Crystal	Symmetry	Method	Remark	Enthalpy of mixing ΔH_mix from the I4/mmm end members CaAg₂Si₂ and CaAg₂Sn₂ [meV/atom]
Sn₅Ag₆Ca₃Si	Fmm2, #42	HISS	doubtful: it includes the strain energy of another functional's geometry	12.54